tetragonal ordered BeSe0.5S0.5 (P-4m2, no. 115) by DFT-r2SCAN => crystallographic density Dx 3.40 g/cc, energy above the lowest-energy combination of other phases 16 meV atom⁻¹, cohesion energy 4.33 eV/atom